Relaxed structures from a DFT study of interstitial Si near the interface of HfO2/SiO2 on Si(001)

They can include metastable forms and reference structures, such as a clean host or a free molecule. Learned potentials proposed many of the starting structures, and made any amorphous part.

A periodic cell (H8Hf66O260Si245, charge +1, net moment 1 μB), relaxed in HSE06:
579
Lattice="10.8885 10.8885 0 -10.8885 10.8885 0 1.0762 -0.3654 37.9438" pbc="T T T"
O -8.027 13.612 0.143
O -2.558 8.101 0.208
O 2.865 13.61 0.157
O -2.558 19.002 0.211
Si -1.421 9.258 0.28
Si -6.853 14.737 0.289
Si 4.038 14.737 0.307
Si -1.416 20.155 0.276
Si 1.605 1.724 0.421
Si 2.006 7.043 0.393
Si -6.772 9.386 0.417
Si 4.106 9.375 0.417
Si 1.607 12.615 0.444
Si 2.018 17.941 0.381
Si -3.677 6.964 0.507
Si -3.672 17.862 0.511
Si -1.701 3.572 0.617
Si -3.372 12.683 0.583
Si 7.518 12.683 0.588
Si -1.698 14.46 0.619
Si 0.257 19.038 1.546
Si 0.251 8.146 1.556
Si -8.046 10.94 1.612
Si 2.842 10.934 1.619
Si 3.038 5.456 1.725
Si -5.245 8.194 1.742
Si 5.642 8.195 1.744
Si -2.397 10.903 1.718
Si 8.493 10.904 1.722
Si -5.208 13.672 1.654
Si 5.683 13.667 1.667
Si 3.036 16.351 1.725
Si -2.565 5.382 1.805
Si -2.56 16.275 1.801
Si 0.113 2.763 1.851
Si 0.112 13.657 1.863
Si -1.092 6.792 2.996
Si -9.347 9.537 2.989
Si 1.539 9.534 2.996
Si -3.847 9.571 3.041
Si 7.041 9.572 3.043
Si -6.607 12.268 2.967
Si 4.282 12.263 2.975
Si -1.087 17.685 2.99
Si 1.569 4.156 3.065
Si -6.534 6.804 3.122
Si 4.355 6.802 3.122
Si -3.954 15 3.146
Si 1.57 15.052 3.07
Si -1.091 1.295 3.188
Si -3.953 4.107 3.158
Si -1.094 12.181 3.187
Si -2.527 2.71 4.428
Si 0.226 5.49 4.433
Si -7.965 8.196 4.371
Si -2.474 8.167 4.36
Si 2.924 8.193 4.374
Si -5.249 10.92 4.369
Si 5.642 10.918 4.377
Si -7.948 13.627 4.365
Si -2.529 13.602 4.416
Si 2.94 13.629 4.368
Si 0.225 16.385 4.433
Si -2.471 19.055 4.358
Si -5.234 5.471 4.528
Si -10.616 10.838 4.483
Si 0.269 10.84 4.485
Si -5.23 16.358 4.523
Si -6.594 9.549 5.741
Si 4.297 9.546 5.746
Si -1.144 4.094 5.758
Si 4.267 4.083 5.781
Si -3.821 6.841 5.789
Si 1.581 6.849 5.763
Si -1.141 9.502 5.776
Si -9.268 12.261 5.771
Si -3.895 12.261 5.753
Si 1.616 12.264 5.772
Si 6.994 12.255 5.766
Si -1.147 14.985 5.75
Si 4.263 14.973 5.788
Si -3.817 17.726 5.787
Si 1.58 17.743 5.763
Si -1.138 20.389 5.776
Si 0.229 2.732 7.108
Si -2.483 5.456 7.143
Si 2.93 5.478 7.107
Si -5.219 8.2 7.113
Si 0.22 8.167 7.14
Si 5.676 8.194 7.113
Si -7.923 10.91 7.141
Si -2.514 10.901 7.081
Si 2.964 10.912 7.139
Si 8.38 10.89 7.09
Si -5.234 13.622 7.113
Si 0.221 13.625 7.105
Si 5.651 13.624 7.121
Si -2.481 16.34 7.143
Si 2.92 16.369 7.111
Si 0.22 19.054 7.146
Si -1.156 1.368 8.447
Si -1.163 12.261 8.443
Si -3.875 4.092 8.473
Si 1.583 4.121 8.453
Si -6.587 6.82 8.462
Si -1.132 6.82 8.505
Si 4.31 6.815 8.464
Si -9.304 9.536 8.477
Si 1.584 9.535 8.473
Si 7.044 9.548 8.469
Si -3.854 9.569 8.46
Si -6.554 12.27 8.492
Si 4.325 12.274 8.497
Si -3.875 14.975 8.47
Si 1.566 15.014 8.456
Si -1.129 17.699 8.51
Si -2.52 2.719 9.822
Si 2.983 2.795 9.793
Si -5.232 5.46 9.825
Si 0.238 5.457 9.836
Si 5.667 5.454 9.83
Si -7.927 8.186 9.837
Si -2.512 8.209 9.824
Si 2.969 8.188 9.829
Si 8.383 8.181 9.845
Si -5.185 10.915 9.845
Si 0.181 10.883 9.79
Si 5.71 10.913 9.828
Si 11.073 10.879 9.802
Si -2.532 13.599 9.826
Si 2.958 13.687 9.796
Si 0.223 16.336 9.859
Si 1.597 1.392 11.022
Si 1.575 12.279 11.031
Si -1.167 4.107 11.14
Si 4.337 4.113 11.233
Si 1.602 6.826 11.182
Si 7.007 6.823 11.185
Si -3.9 6.863 11.152
Si -6.525 9.537 11.176
Si 4.38 9.537 11.162
Si 9.72 9.543 11.228
Si -1.174 9.559 11.216
Si 7.04 12.25 11.235
Si -1.192 14.977 11.16
Si 4.314 15.01 11.225
Si 1.596 17.712 11.194
Si -3.855 12.252 11.258
Si 2.996 10.991 12.348
Si 0.231 2.688 12.369
Si -7.911 10.984 12.371
Si 0.182 13.545 12.391
Si -2.514 5.534 12.46
Si 0.233 8.199 12.517
Si -2.537 16.354 12.537
Si 0.227 19.065 12.547
Si 2.994 5.526 12.565
Si -5.207 8.18 12.615
Si 5.707 8.186 12.601
Si 8.345 10.86 12.646
Si -5.203 13.625 12.628
Si 5.679 13.627 12.581
Si 2.975 16.411 12.586
Si -2.553 10.853 12.661
Si 1.57 4.066 13.686
Si -9.217 9.613 13.708
Si 1.695 9.616 13.671
Si 1.538 14.927 13.669
Si -1.063 1.351 13.814
Si -3.857 4.194 13.84
Si -1.156 6.87 13.87
Si -6.608 12.217 13.9
Si -1.097 12.215 13.881
Si 4.299 12.216 13.884
Si -1.149 17.703 13.896
Si 4.279 6.919 14.012
Si -3.86 15.014 13.987
Si -6.636 6.924 14.052
Si -3.885 9.489 14.118
Si 7.027 9.492 14.114
Si -2.129 3.073 14.939
Si 0.069 5.248 14.986
Si 2.621 13.391 15.02
Si 0.057 16.065 15.027
Si 0.547 0.201 15.103
Si 2.624 2.518 15.059
Si 3.297 8.779 15.147
Si 0.568 11.063 15.086
Si -4.995 5.734 15.243
Si -7.607 8.81 15.2
Si -5.782 10.422 15.197
Si 5.112 10.409 15.18
Si -2.151 13.86 15.151
Si 5.867 5.753 15.291
Si 8.242 7.841 15.425
Si -2.662 7.857 15.433
O -1.04 4.149 15.541
O 1.554 1.396 15.567
O 1.571 12.26 15.559
O -1.033 14.969 15.635
O -3.825 6.757 15.738
O 7.057 6.771 15.743
H 0.8 5.874 16.111
H 0.852 16.686 16.11
O 8.095 13.201 16.202
O 3.047 3.266 16.438
O 3.04 14.192 16.372
O 0.296 10.204 16.461
O -2.716 13.103 16.486
O 0.275 21.152 16.499
O 2.501 8.639 16.607
H -5.499 10.846 16.599
H 5.376 10.831 16.586
O 5.246 16.078 16.637
O 5.162 5.342 16.705
O -8.38 8.75 16.681
O -2.017 8.121 16.934
O -1.975 18.974 16.914
Si 1.273 9.327 17.428
Si 1.254 20.304 17.492
Si 7.946 13.49 17.761
Si 2.589 14.235 17.918
O -0.808 16.805 17.944
Si 2.534 3.42 17.96
O 1.049 4.109 18.007
O -0.961 5.935 18.014
Si -3.003 13.6 17.993
O 6.498 14.2 17.964
O -4.432 14.36 17.959
O 0.346 8.2 18.12
O 1.094 14.882 18.07
Si 5.377 15.357 18.058
Si -5.573 15.492 18.122
Si -1.076 18.387 18.135
Si -1.123 7.538 18.162
O 0.346 19.147 18.159
O -1.651 3.43 18.314
O 7.905 11.998 18.384
O 2.608 12.755 18.532
O -1.66 14.397 18.467
O 3.815 4.196 18.625
Si -0.439 4.5 18.575
O 1.906 10.235 18.6
O 3.879 14.995 18.591
Si -0.368 15.393 18.615
O 2.434 1.995 18.686
O -9.051 10.341 18.684
O -3.293 12.364 18.967
O -4.917 5.475 19.201
O 5.951 5.538 19.29
Si 1.967 11.605 19.445
O -1.817 7.879 19.625
Si -9.051 11.69 19.574
O -1.838 18.595 19.582
O 0.456 12.116 19.811
O 6.564 10.204 19.893
Si 7.416 11.58 19.851
O 0.295 1.194 19.97
O -4.261 10.137 19.995
O -0.263 4.645 20.166
O -0.169 15.63 20.193
Si -3.356 11.468 20.288
O 6.606 12.891 20.358
O -1.797 11.094 20.611
Si -4.466 5.283 20.718
O 2.77 11.396 20.812
O 8.737 11.395 20.784
Si -4.521 16.094 20.817
O -8.181 11.52 20.92
O -3.118 4.516 21.103
Si -0.496 11.91 21.075
Si -1.693 8.062 21.23
Si 10.172 11.979 21.205
O -3.065 15.493 21.165
Si -1.597 18.854 21.167
Hf -4.927 8.874 21.317
Hf 6.107 8.863 21.251
O -4.551 6.721 21.414
O 6.341 6.683 21.506
O 5.33 15.026 21.451
O -5.626 15.072 21.457
O -0.447 19.862 21.471
O -3.868 12.179 21.636
O 3.402 16.743 21.628
O 3.276 5.826 21.674
O -0.546 8.953 21.789
Si 6.297 13.501 21.839
Hf -1.136 15.366 21.824
Hf -1.146 4.524 21.861
O -6.779 8.331 21.873
O 7.936 8.512 21.949
O -0.845 13.306 21.901
O -1.637 6.602 21.999
O 4.26 8.311 21.96
O -3.063 8.605 22.03
O -0.922 2.496 22.066
O 1.683 7.889 22.115
O 2.777 14.156 22.124
O -1.466 17.477 22.08
O 2.82 3.206 22.197
Si 3.874 4.415 22.216
Si 3.847 15.321 22.211
O 1.538 18.565 22.184
O 0.269 11.219 22.336
O 4.965 12.617 22.26
Si 3.089 7.257 22.374
Si 3.025 18.139 22.369
O 10.798 11.166 22.452
O -5.524 10.345 22.587
O 5.796 10.158 22.687
Hf 3.066 12.034 22.66
Hf -7.808 11.973 22.797
O 0.408 4.908 23.148
Hf 0.654 20.147 23.119
Hf 0.788 9.318 23.183
O 0.398 15.698 23.182
Hf -3.313 6.728 23.318
O -8.359 9.994 23.286
Hf -3.287 17.483 23.269
O 2.733 10.113 23.459
Hf -4.333 11.797 23.532
O -6.031 12.869 23.61
O 1.523 1.839 23.718
O -4.45 5.153 23.792
O 1.57 12.821 23.76
O 3.847 15.521 23.846
O -4.409 15.881 23.841
O 3.819 4.639 23.867
O -2.044 4.88 23.912
Hf 6.255 11.884 23.891
O -2.027 15.756 23.936
O -5.016 7.714 23.997
Hf -0.435 12.492 23.966
O -2.48 12.898 24.016
O 3.353 18.143 24.042
Hf -0.532 1.52 24.109
O 3.377 7.233 24.05
O 5.934 7.556 24.102
Hf 4.557 9.122 24.059
Hf -6.486 9.278 24.139
Hf 1.816 3.844 24.189
O 8.367 12.683 24.252
Hf 1.848 14.765 24.256
O 4.247 12.159 24.541
O 0.588 7.857 24.655
Hf -0.489 16.941 24.738
O 0.55 18.738 24.654
Hf -0.483 6.048 24.771
O -2.165 7.446 24.802
O 10.69 10.563 24.81
O -0.217 10.67 24.756
O -2.193 18.307 24.773
O -4.694 10.206 24.904
Hf 7.42 14.467 24.873
Hf 5.06 5.9 25.018
Hf -3.379 14.51 25.042
Hf 5.038 16.923 24.992
O 5.984 10.155 25.123
O -7.213 11.234 25.073
O 0.107 3.134 25.291
O 0.085 13.986 25.322
O 1.378 5.526 25.478
O -4.319 12.6 25.539
O 1.344 16.421 25.496
Hf -6.363 13.091 25.731
O 6.491 12.578 25.846
O 2.703 3.025 25.897
O 3.598 8.965 25.942
O 5.585 15.044 25.9
Hf 2.153 7.346 26.019
O -7.201 8.798 26.034
O 2.659 13.995 26.004
O -5.316 14.906 25.962
Hf 2.119 18.252 26.004
Hf 4.544 13.319 26.207
O 6.691 6.248 26.372
O -4.243 6.359 26.351
O 3.775 6.128 26.538
O 8.55 9.744 26.535
O -2.283 9.775 26.537
O 3.713 16.945 26.513
O -1.109 6.021 26.643
O -1.125 16.904 26.624
Hf -2.614 7.586 26.818
Hf 8.271 7.57 26.788
Hf -0.38 10.449 26.805
Hf 10.467 10.404 26.825
Hf -4.088 10.653 26.774
O 1.531 11.667 26.845
O 1.435 0.79 26.886
O -2.965 3.73 26.884
Hf -7.904 10.487 26.938
Hf 6.761 10.612 26.888
O -2.905 14.643 26.945
O 1.254 20.02 26.902
O 1.21 9.091 26.962
O 9.903 12.342 27.023
O -0.925 12.357 27.099
Hf 0.918 2.723 27.191
Hf 2.947 10.38 27.18
Hf 0.927 13.612 27.213
O -6.188 11.762 27.349
O 4.613 11.576 27.407
O -4.39 8.833 27.59
O 6.482 8.765 27.664
Hf 6.495 15.76 27.828
Hf -4.388 15.789 27.933
O -0.943 18.848 28.039
O 1.934 6.923 28.091
O -1.004 7.909 28.129
O 1.891 17.829 28.087
O -0.544 3.904 28.219
O -3.621 12.031 28.194
O 4.981 14.221 28.193
O -0.5 14.818 28.238
O 2.229 3.805 28.329
O 7.282 11.928 28.345
Hf 8.813 13.389 28.347
Hf -2.021 13.396 28.417
O 2.259 14.693 28.381
Hf 3.348 5.488 28.513
O -2.924 6.14 28.539
O -5.988 14.535 28.477
Hf 3.27 16.451 28.51
O -2.883 17.062 28.578
Hf -0.993 5.827 28.8
O -5.725 6.318 28.849
Hf -0.954 16.764 28.772
O 5.207 6.36 28.907
O -8.147 9.723 28.893
O -0.279 10.333 28.885
O 10.59 10.354 28.904
Hf 0.742 8.467 29.036
O 2.721 9.658 29.018
Hf 0.787 19.435 29.016
Hf -5.295 12.758 29.225
Hf 5.638 12.649 29.341
O 0.927 1.883 29.365
Hf -5.139 8.285 29.402
O 0.938 12.743 29.377
O 7.249 14.344 29.434
O -3.596 14.351 29.439
Hf 5.783 8.261 29.483
O -5.489 10.454 29.659
O 5.412 10.462 29.758
O -7.162 12.384 29.902
O 3.718 12.362 29.95
O 0.161 17.835 30.13
Hf 2.363 2.972 30.214
O 0.157 6.873 30.151
Hf 2.356 13.851 30.248
O -1.617 12.765 30.295
O 9.268 12.801 30.262
O 2.897 5.109 30.395
O -3.544 8.174 30.406
O 7.398 8.159 30.449
O 2.952 15.972 30.409
Hf -7.28 10.357 30.535
Hf 3.625 10.348 30.649
Hf -0.016 11.363 30.614
Hf 10.873 11.412 30.605
O -1.367 4.657 30.782
O -1.364 15.547 30.779
O -6.498 8.452 30.887
O 0.805 9.327 30.928
O 0.87 20.26 30.914
O 4.416 8.466 30.971
O -5.046 13.382 31.257
O 5.82 13.394 31.289
Hf -2.972 14.134 31.434
Hf 7.926 14.139 31.412
O 1.938 0.852 31.613
O 1.92 11.696 31.649
O 1.054 3.684 31.66
O 1.048 14.584 31.663
Si -0.314 4.482 31.987
Si -3.201 8.393 31.969
Si 7.722 8.388 32.012
Si -0.318 15.39 31.988
O 3.501 3.381 32.077
O -3.828 4.923 32.111
O 3.47 14.245 32.122
O -3.829 15.811 32.115
O -1.748 7.818 32.229
Hf 0.24 7.835 32.197
Hf 0.277 18.758 32.178
O 2.388 7.2 32.302
O -3.433 9.943 32.329
O -1.029 10.99 32.303
O 9.868 11.01 32.295
O 2.395 18.098 32.272
O -1.709 18.72 32.27
O 7.469 9.94 32.35
Hf 2.502 5.174 32.487
Si -6.068 13.478 32.529
Hf 2.511 16.077 32.489
O -3.094 12.588 32.645
O 7.788 12.587 32.619
Si 4.799 13.47 32.563
O 0.354 16.699 32.634
O 0.343 5.786 32.656
O -7.678 9.834 32.694
O -4.413 7.588 32.791
O 6.508 7.582 32.826
O 3.19 9.818 32.76
Si -2.499 11.13 32.947
Si 8.399 11.141 32.945
O -6.644 11.996 32.884
O 4.229 11.971 32.886
O 4.73 5.943 32.997
Hf -6.83 7.949 32.979
Hf 4.044 7.923 33.034
Si 2.71 11.342 33.048
Si -8.154 11.356 33
O 4.716 16.827 32.968
O -1.122 3.567 33.087
Si -4.525 5.931 33.126
Si 6.379 5.928 33.145
O -1.119 14.479 33.098
O -5.465 14.185 33.863
O 5.416 14.175 33.886
O 0.278 8.705 33.964
O 0.305 19.609 33.96
O 1.917 0.768 34.32
O 2.43 5.198 34.444
O 1.9 11.654 34.363
O 2.436 16.099 34.441
O -3.717 5.836 34.535
O -3.693 16.704 34.545
O -2.652 10.948 34.565
O 8.248 10.964 34.564
Si -0.912 3.423 34.754
Si -0.906 14.317 34.761
O 3.416 18.51 34.825
O 3.394 7.607 34.872
O 0.611 2.864 35.092
O 0.617 13.763 35.104
O 3.476 2.519 35.336
O -1.27 4.899 35.288
O -1.646 7.451 35.267
O -2.101 13.381 35.265
O 8.776 13.391 35.27
O -1.253 15.787 35.316
O -1.622 18.339 35.267
Si -0.154 8.124 35.398
O 3.476 13.401 35.354
Si -5.789 13.671 35.394
Si 5.099 13.665 35.419
Si -0.134 19.025 35.39
Si 1.949 1.935 35.458
Si -2.416 6.046 35.499
Si 2.418 6.437 35.479
O -4.697 12.453 35.537
Si 1.944 12.833 35.488
Si -2.397 16.939 35.508
Si 2.446 17.35 35.461
Si -3.087 12.125 35.582
Si 7.802 12.127 35.59
O 6.189 12.445 35.552
O 0.911 6.962 35.746
O 0.942 17.876 35.747
O -0.086 9.21 36.627
O -5.464 14.684 36.626
O 5.43 14.681 36.644
O -0.083 20.109 36.623
O 1.87 1.243 36.916
O 2.84 5.877 36.94
O 1.862 12.142 36.944
O 2.876 16.786 36.919
O -3.027 5.979 36.997
O -3.021 16.883 37
H -5.051 9.588 37.147
H 5.82 9.577 37.143
O -2.738 11.675 37.079
O 8.154 11.674 37.084
H -0.159 3.63 37.225
H -0.146 14.514 37.23
O -6.781 7.89 37.891
O 4.099 7.875 37.894
